Computed values

We ran DFT-r2SCAN on Ge4C (R3m, rhombohedral) (+1% biaxial strain in the (0001) plane) and found that its cell volume per atom is 18.7 A^3/atom. We ran DFT-PBEsol on Zn3Mg2STe4 (R3m, rhombohedral) and found that its electron effective mass is 0.12 m₀. When Ga4PAs2Sb (I-4, tetragonal) is calculated with SevenNet-0 (machine-learned potential), the cell volume per atom is 24.2 A^3/atom. When As2Sb2SeSTe4 (P2/m) is calculated with HSE06+D3(BJ), the VRH shear modulus G is 31.01 GPa, the Hill Young's modulus EH is 75.81 GPa and the Hill-averaged Poisson ratio is 0.222. When YSc2InN4 (I-4m2, tetragonal) (-2.4% biaxial strain in the (001) plane) is calculated with DFT-r2SCAN, the strain energy is 18.85 meV per atom and the mean in-plane stress σ∥ (positive = tensile) is -10.24 GPa. We ran DFT-r2SCAN on HfRuIrAl (F-43m, cubic) (+2% uniaxial strain along [111], other dimensions held) and found that its strain energy is 7.102 meV per atom and its uniaxial stress σ (positive in tension) is 7.469 GPa. When SnZrSi2O7 (C2) is calculated with DFT-HSE06, the calculated lowest direct band-gap energy E_dir is 4.232 eV. We ran MS2 on NaInSi (P4/nmm) (on the lattice of NaAlSi) and found that its calculated energy gap is 0.00 eV. We ran DFT-HSE06 on Ti5NbAl2C4 (P3m1, trigonal) and found that its cell volume per atom is 12.6 A^3/atom. We ran PET-MAD-S 1.6 (machine-learned potential) on VNbWC3 (I4mm, tetragonal) (+1.5% uniaxial strain along [100], other dimensions held) (remark: without LO-TO splitting) and found that its ω_max(Γ) is 724 1/cm. When Hf2W (I4/mmm, tetragonal) is calculated with rMS-RPBEl, the density of electronic states g(E) within roughly 0.2 eV on either side of the Fermi level is 1.390 states/eV per atom and the mean Fermi speed is 3.465 10⁵ m/s. When SrHfPt2 (Cmmm, orthorhombic) is calculated with PET-OMat-S (machine-learned potential), the cell volume per atom is 21.8 A^3/atom. When LiIn2NbO6 (R3) is calculated with DFT-r2SCAN, the electron effective mass is 0.49 m₀. We ran DFT-PBEsol on MgZnSe2 (Pmc21) (remark: without LO-TO splitting) and found that its ω_max(Γ) is 290 1/cm. We ran DFT-PBEsol on 4H-silicon carbide (+1.6% uniaxial strain along [11-20]) and found that its strain energy is 3.674 meV per atom and its uniaxial stress σ (positive in tension) is 7.194 GPa. We ran DFT-PBEsol on HfZr2 (P6/mmm, hexagonal) (-1% biaxial strain in the (0001) plane) and found that its density of electronic states g(E) within roughly 0.2 eV on either side of the Fermi level is 0.741 states/eV per atom, its mean Fermi speed is 4.014 10⁵ m/s, its strain energy is 3.305 meV per atom and its mean in-plane stress σ∥ (positive = tensile) is -2.506 GPa. We ran DFT (LDA) on silver diphosphide (P2_1/c, monoclinic) (+2% biaxial strain in the (100) plane) and found that its calculated energy gap is 0.68 eV. We ran MACE-MPA-0 (machine-learned potential) on Ta3N2 (R-3c) and found that its cell volume per atom is 12.2 A^3/atom. We ran HISS on NbNi2Si3 (P-4m2) (on the lattice of VNi2Si3) and found that its calculated energy gap is 0.00 eV. When ScAl3N4 (Amm2, orthorhombic) (-0.8% uniaxial strain along [010]) is calculated with DD-r2SCANH, the calculated energy gap is 4.71 eV. When BaHfN2O8 (C2/m, monoclinic) is calculated with DFT-r2SCAN, the minimum optical phonon frequency ω_min at the Γ point (imaginary modes negative) is -76.24 1/cm, the ⟨ε∞⟩ is 3.219 and the directionally averaged long-wavelength refractive index is 1.794. When BaYO2Cl (P4mm, tetragonal) is calculated with DFT-r2SCAN, the mass density is 4.227 g/cm3, the mean nearest-neighbour (NN) spacing is 2.392 Å, the a is 4.240 Å, the c lattice constant is 6.419 Å and the average nearest-neighbor distance at the 4-coordinate Y site is 2.219 Å. When TaIrNi (Imm2, orthorhombic) is calculated with SOGGA, the density of electronic states g(E) within roughly 0.2 eV on either side of the Fermi level is 0.608 states/eV per atom, the mean Fermi speed is 3.105 10⁵ m/s, the Drude plasma energy ħω_p averaged over directions is 3.764 eV and the (ρλ)_avg over directions is 14.89 10⁻¹⁶ Ω m². When LuAlTa2O8 (P2/m, monoclinic) is calculated with MACE-MPA-0 (machine-learned potential), the cell volume per atom is 11.7 A^3/atom.